Compound & Case & Functional & Remark & ΔE$_{seg}$ from layer 6 to layer 2, negative when the atom prefers layer 2 [eV] \\
\hline
clean AlAs(110) & neutral Si atom on As's site, 1.36 nm² cell & RPBE//r2SCAN+rVV10 & r2SCAN+rVV10 missed its lab check; includes a rearrangement of the surface & -0.11 \\